DFT results

Compound & Space group & Theory & Absorption of a small sphere in water (400 to 700 nm) [μm²/μm³] & Absorption of a small sphere in water (700 to 1350 nm) [μm²/μm³] \\
\hline
La$_2$Pd$_3$Al$_2$ & Cmcm & r2SCAN meta-GGA & 17 & 6.1 \\
PaHCl2 & P63/mmc & r2SCAN+rVV10 & 5.1 & 16 \\